When KAu₂PSe₄ (space group I222) (pressurized to 1.5 GPa) is calculated with HSE06 hybrid DFT, the calculated minimum vertical band gap is 1.578 eV.
We ran HSE06 hybrid DFT on BaPd₂Sn₂ (space group C2/m) (+0.8% axial strain in the [100] direction) and found that its DOS near E_F (about ±0.2 eV) is 0.452 states/eV per atom, its E_strain is 0.353 meV/atom and its σ_uniaxial (tensile > 0) is 0.428 GPa.
We ran PET-OMAD-S (machine-learned potential) on Sr₂MgAg (space group P4mm) and found that its K_0 is 22 GPa.
We ran HSE06 hybrid DFT on GaScIn₂N₄ (space group Cm) (-2% biaxial strain parallel to (100)) and found that its cell volume per atom is 11.1 Å3/atom.
When YPdCd₄ (space group F4̄3m) is calculated with PET-MAD-S 1.6 (machine-learned potential), the cell volume per atom is 20.9 Å3/atom.
When CaZn₂Sn (space group Fm3̄m) is calculated with HSE06 hybrid DFT, the min. optical phonon freq. at Γ (imag. as negative) is 99.64 1/cm.
Experimentally, Ba2GeO4 (orthorhombic, Pnma) has a density of 5.71 g/cm³. We ran HSE06 hybrid DFT on Ba₂GeO₄ (space group I4/mmm) and found that its calculated density is 6.610 g/cm3, its mean nearest-neighbor separation is 2.146 Å, its a-axis length is 3.983 Å, its c-axis length is 13.03 Å and its average distance from the Ge site to its 6 nearest neighbors is 1.948 Å.
We ran TM on HfAuZn₂ (space group F4̄3m) and found that its DOS near E_F (about ±0.2 eV) is 0.326 states/eV per atom and its Fermi-surface average of v_F is 7.149 10⁵ m/s.
When Zn₂ZrN₂ (space group P3̄m1) is calculated with SG4, the formation energy from the elements is -0.60 eV atom⁻¹.
We ran BEEF-vdW on Ni₃In₂Bi (space group P6̄m2) and found that its min. optical phonon freq. at Γ (imag. as negative) is 75.72 1/cm.
We ran OFR2 on BaMg₆Al₂ (space group P4/mmm) and found that its cell volume per atom is 24.5 Å3/atom.
When Pt₄AlGa₃Ge₄ (space group P4̄3m) (+1% axial strain in the [001] direction) is calculated with CHGNet 0.3.0 (machine-learned potential) (remark: without LO-TO splitting), the highest-frequency Γ mode without LO–TO splitting is 179 1/cm.
When Sb₂OSe₂ (space group C2/m) is calculated with r2SCAN+D3(BJ) (remark: doubtful; without LO-TO splitting), the highest-frequency Γ mode without LO–TO splitting is 594 1/cm.
When LaIrCuZn (space group R3m) (lattice fixed to that of SrIrCuZn) is calculated with v2-sregTM, the DOS near E_F (about ±0.2 eV) is 0.505 states/eV per atom and the Fermi-surface average of v_F is 4.219 10⁵ m/s.
When Mn₂FePb (space group P4/mmm) is calculated with DFT (PBEsol), the a-axis length is 3.970 Å, the c-axis length is 3.694 Å, the calculated density is 10.64 g/cm3, the mean nearest-neighbor separation is 2.711 Å and the average distance between Pb and its 12 nearest neighbours is 2.743 Å.
We ran r2SCAN meta-GGA on TiPtGe (space group P63mc) and found that its formation energy from the elements is -0.84 eV atom⁻¹.